First-principles data

At the HSE06, as a correction to r²SCAN+rVV10 level, the (110) surface of MgHgSe2 [I-42d] shows a HSE06 depth of the valence band maximum below the vacuum level of 6.36 eV and a hybrid-functional (HSE06) electron affinity at the most stable facet of 4.66 eV.
At the r2SCAN meta-GGA level, Ti16GeSi31 [C2] shows a density of 4.22 g/cc, an E_hull (compound itself excluded from the hull) of 29 meV/atom, an E_coh of 5.17 eV per atom and a density of states at the Fermi energy of 0.35 per eV per atom.
According to r²SCAN+rVV10, Bi16Ge16IrTe47 [Cm] has a rigidity modulus of 13 GPa and an elastic modulus of 33 GPa.
At the HSE06 hybrid DFT level, Sr3LaV3O10 [P4/mmm] shows a calculated electronic band gap of 0.00 eV.
At the HSE06 hybrid DFT level, TiNF [Pmmn] shows a calculated direct band gap of 1.74 eV.
According to r²SCAN+rVV10, TiSeBr(102) surface [P2_1/m] has a specific surface energy of 0.30 J/m2.
According to HSE06 hybrid DFT, pyroxene-type BiGaO3 has a calculated electronic band gap of 3.11 eV.
At the r²SCAN+rVV10 level, Bi2TeSe5(110) surface [Cmcm] shows a specific surface energy of 0.21 J/m2.
According to GGA-PBEsol, Hf2Si(110) surface [I4/mcm] has a specific surface energy of 2.68 J/m2.
According to GGA-PBEsol, MgHf4N5 [I4/m] has a bulk modulus K of 259 GPa.
According to HSE06 hybrid DFT, ZnAlAsS [R3m] has a formation energy per atom of -0.79 eV per atom.
According to HSE06 hybrid DFT, BiAuW2O8 [C2/m] has a calculated direct band gap of 3.53 eV.